AlN(10-10), with one NH2 on each top Al and one H on each top N, C atom (in C6H18HfN3; bonded to 3 H and N; one of 6 alike) of the adsorbed product of the step N-H* + Hf(NMe2)4 → N-Hf(NMe2)3* + HNMe2, coverage 1.08 per nm² / PBEsol ΔSCF on r²SCAN+rVV10 geometries (remark: not checked against measurements; the product may have lower forms) / core-level C 1s binding-energy shift (relative to C bonded to 3 H and N in gaseous Hf(NMe2)4, a mean over 8 such atoms): -1.51 eV
Ru(0001) (clean surface), C atom (bonded to 3 H and C; one of 4 alike) of intact adsorbed Zr(NEtMe)4, 0.63 nm⁻² coverage / PBEsol ΔSCF on r²SCAN+rVV10 geometries (remark: not checked against measurements) / core-level C 1s binding-energy shift (relative to C bonded to 3 H and C in gaseous Zr(NEtMe)4, after adding the adsorbate-free surface's work function): -0.31 eV
carbon (C) [No. 227], substitutional scandium (ScC), charge -1, atom: C with 3 C at 1.48 Å and 1 Sc at 1.91 Å, 1.9 Å from the defect / HSE06 ΔSCF on r²SCAN geometries (remark: such values missed their lab check; one k-point can split like atoms by about 0.3 eV) / core-level C 1s binding-energy shift (relative to the perfect crystal): -3.71 eV
hydroxylated α-Al2O3(0001), with 15.3 bridging OH per nm², C atom (in a molecule with no bond to the surface; bonded to 3 H and C; one of 3 alike) of intact adsorbed tBuCOOH, coverage 0.73 per nm² / r²SCAN ΔSCF on r²SCAN+rVV10 geometries (remark: not checked against measurements) / core-level C 1s binding-energy shift (relative to C bonded to 3 H and C in gaseous tBuCOOH, a mean over 3 such atoms): -0.85 eV / initial-state part of the C 1s shift (relative to C bonded to 3 H and C in gaseous tBuCOOH, a mean over 3 such atoms): -0.23 eV / final-state (screening) part of the C 1s shift (relative to C bonded to 3 H and C in gaseous tBuCOOH, a mean over 3 such atoms): -0.62 eV
ZnO(0001) (wurtzite, hydroxylated, 5.6 bridging OH/nm²), C atom (bonded to 2 H, C and Zn, and to Zn of the surface) of intact adsorbed ZnEt2, 0.92 nm⁻² coverage / PBEsol ΔSCF on r²SCAN+rVV10 geometries (remark: not checked against measurements; the slab has an unscreened polarization field; at best metastable, as a reacted form is lower; a bond of the surface opens) / core-level C 1s binding-energy shift (relative to C bonded to 2 H, C and Zn in gaseous ZnEt2): -1.85 eV
Cu(100) (clean surface), C atom (bonded to 3 H and Si; one of 3 alike) of intact adsorbed SiMe3(NMe2), 0.99 nm⁻² coverage / RPBE ΔSCF on r²SCAN+rVV10 geometries (remark: not checked against measurements; the hole is probably overscreened in this small cell) / core-level C 1s binding-energy shift (relative to C bonded to 3 H and Si in gaseous SiMe3(NMe2), after adding the adsorbate-free surface's work function): -0.81 eV
β-Si₃N₄ (0001) surface without adsorbates, C atom (bonded to 2 H and 2 C; C-C 1.49 to 1.53 Å) of intact adsorbed Ru(EtCp)2, 0.67 nm⁻² coverage / r²SCAN ΔSCF on r²SCAN+rVV10 geometries (remark: not checked against measurements; the surface is metastable, as it has a lower form; partly dissociated, with a bond stretched by over 18%) / core-level C 1s binding-energy shift (relative to C bonded to 2 H and 2 C in gaseous Ru(EtCp)2): 0.33 eV / initial-state part of the C 1s shift (relative to C bonded to 2 H and 2 C in gaseous Ru(EtCp)2): 1.42 eV / final-state (screening) part of the C 1s shift (relative to C bonded to 2 H and 2 C in gaseous Ru(EtCp)2): -1.09 eV
hydroxyl-covered monoclinic HfO₂(1̄11) with OH densities of 2.3 nm⁻² (terminal) and 2.3 nm⁻² (bridging), C atom (in C9H23HfN3; bonded to 2 H, N and C; one of 2 alike) of the adsorbed product of the step O-Hf(NEtMe)3* + O → O-Hf(NEtMe)2(NMeCHMe)* + OH (earlier: Hf(NEtMe)4 binds at O-H and loses NEtMe as HNEtMe), 0.76 nm⁻² coverage / HSE06 ΔSCF on r²SCAN+rVV10 geometries (remark: not checked against measurements; the product may have lower forms) / core-level C 1s binding-energy shift (relative to C bonded to 2 H, N and C in gaseous Hf(NEtMe)4): -0.44 eV